* orthorhombic-I zirconia: derived from first-order quasi-harmonic phonons in HSE06 (with r2SCAN's k-mesh correction) absolute deviation from 5 × 10⁻⁶/K of the average CLTE between 300 and 1000 K, calculated with HSE06 1.7 ×10⁻⁶ K⁻¹
* Cu5Zn3FeS9 (P31m): r2SCAN net magnetization 0.21 Bohr magnetons per atom
* RbGa5SnP6 (P3m1), (11-21) surface plane: r2SCAN (remark: may be polar) E_surf 0.82 J/m2
* CsYCuTe3 (Cmcm): optB86b-vdW volume per atom 33.9 Å³/atom